Calculated properties

According to DFT (PBE), intermetallic Nb5Ga4 (P6_3/mcm) has a magnetization M of 0.0 μB per atom. At the hybrid DFT (HSE06) level, delafossite AgLuO2 (R-3m) shows a ΔEf of -2.3 eV per atom. According to r2SCAN+rVV10, CaVP2Se6 (P-31c) (remark: the magnetic order is undecided) has a magnetization M of 0.0 μB per atom. According to DFT (r2SCAN), intermetallic TiVNiAl7 (I4/mmm) (spin polarisation off) has a crystallographic density Dx of 4.00 g/cc, a cohesive energy per atom of 4.34 eV per atom and a total density of states (TDOS) at EF of 0.259 per eV per atom.